compound, symmetry, system, functional, mean density of states in a window of roughly ±0.4 eV centred on EF [states/eV per atom]
TiSnSe4, P-3m1, "neutral Se vacancy (next to 3 Ti), 24-atom cell", DFT (LDA), 0.387
As2Hf3S3, P-62m, "neutral As-site vacancy, supercell of 24 atoms", DFT-r2SCAN, 0.202